Calculated properties

| Crystal | Symmetry | Functional | Formation energy [eV per atom] |
|---|---|---|---|
| defect chalcopyrite Al2HgSe4 | I-4 | vdW-DF-cx | -0.67 |
| triclinic TlBiF8 (thallium bismuth fluoride) | P1 | r²SCAN+rVV10 | -1.98 |
| hexagonal Sr-Pt compound SrPt | P63/mmc | DFT-PBE | -0.81 |
| monoclinic BaP3 (barium phosphide) | C2/m | r²SCAN+rVV10 | -0.82 |